Calculated properties

1. Ca$_{3}$GeO (space group Imma, orthorhombic), +1.5% equibiaxial strain in (001): MACE-MPA-0+D3(BJ) (machine-learned potential) E$_{strain}$ 3.908 meV/atom, avg. in-plane stress (+ = tension) 1.951 GPa
2. AlHfY (space group P4/nmm, tetragonal): WC electronic DOS in a window of about ±0.2 eV centered on the Fermi energy 1.078 states/eV per atom
3. MoGeAs (space group P4/nmm, tetragonal), fixed NbGeAs cell: DFT-PBEsol electronic DOS in a window of about ±0.2 eV centered on the Fermi energy 0.738 states/eV per atom, direction-averaged Drude plasma frequency 3.758 eV, bare in-plane plasma frequency ω$_{p}$,ab 3.939 eV, bare c-axis plasma frequency ω$_{p}$,c 3.367 eV, orientation-averaged ρλ product 12.49 10⁻¹⁶ Ω m², in-plane ρλ product 11.76 10⁻¹⁶ Ω m²
4. In$_{3}$Ta (space group I4/mmm, tetragonal): PET-OMat-S (machine-learned potential) cell volume per atom 21.4 Å3/atom
5. chalcopyrite GaLiSe$_{2}$: N12 directionally averaged hole effective mass (harmonic mean) 0.469 mₑ, G$_{VRH}$ 18.86 GPa, Hill-averaged Young's modulus 48.73 GPa, elastic constant C$_{11}$ 56.14 GPa, elastic constant C$_{12}$ 25.02 GPa, elastic constant C$_{13}$ 33.75 GPa
6. RhIrFeW (space group I$\bar{4}$m2, tetragonal): DFT (LDA) electronic DOS in a window of about ±0.2 eV centered on the Fermi energy 0.735 states/eV per atom, mean Fermi velocity ⟨v$_{F}$⟩ 4.152 10⁵ m/s, DOS spin polarization near E$_{F}$ -6.39 %, maximum atom-resolved spin moment 2.314 μ_B
7. Cd$_{3}$Mg$_{2}$S$_{4}$Se (space group R3m, rhombohedral): DFT-PBEsol average electron effective mass 0.16 mₑ
8. InGa$_{4}$P$_{2}$Bi$_{3}$ (space group I$\bar{4}$m2, tetragonal): DFT-PBEsol cell volume per atom 27.8 Å3/atom
9. RuWTiC (space group P$\bar{6}$m2, hexagonal): DFT-r2SCAN E$_{form}$ -0.40 eV/atom
10. L12 InPt$_{3}$: vdW-DF3-opt1 electronic DOS in a window of about ±0.2 eV centered on the Fermi energy 0.769 states/eV per atom, mean Fermi velocity ⟨v$_{F}$⟩ 3.969 10⁵ m/s
11. CaBaGe$_{4}$S$_{10}$ (space group P1, triclinic): DFT-r2SCAN ρ$_{calc}$ 3.538 g/cc, average nearest-neighbor distance 2.324 Å, a-axis lattice constant 6.991 Å, b-axis lattice constant 7.001 Å, unit-cell edge length c 8.251 Å, average first-shell bond length around the S site 2.375 Å
12. Si7C (space group P-4m2), -2.4% biaxial strain in the (110) plane, other dimensions held: LAK E$_{strain}$ 17.84 meV/atom, avg. in-plane stress (+ = tension) -7.022 GPa
13. Cu$_{4}$RhNb (space group F$\bar{4}$3m, cubic): DFT-r2SCAN a-axis lattice constant 6.722 Å, ρ$_{calc}$ 9.839 g/cc, average nearest-neighbor distance 2.508 Å
14. ordered Ta$_{0.5}$Nb$_{0.5}$C (space group P$\bar{6}$m2, hexagonal): MACE-MPA-0 (machine-learned potential) (remark: without LO-TO splitting) ω$_{max}$(Γ) 479 cm-1
15. AuTi$_{3}$N (space group Pm$\bar{3}$m, cubic), +3% biaxial strain parallel to (001), zero out-of-plane strain: DFT-HSE06 minimum optical phonon frequency ω$_{min}$ at the Γ point (imaginary modes negative) 115.8 cm-1
16. BaSr2ZrAl2O9 (space group P-3m1), +1% biaxial strain in the (0001) plane: DFT-HSE06 computed bandgap energy 0.00 eV